First-principles data

With DFT-PBEsol, we obtain for a (11-20) film of InGa4Bi (about 7 Å thick, with Ge for the outermost Ga) a mean distance to the closest neighbouring atom of 2.785 Å, a thickness d from the bottommost to the topmost atom of 5.247 Å and a nearest-neighbour separation between a substitutional atom and the host film of 2.621 Å. With BLYP, we obtain for AlGa3In4P8 (Pm) a calculated maximum gap around the Fermi energy of 0.925 eV and a calculated energy gap between occupied and unoccupied states of 0.925 eV.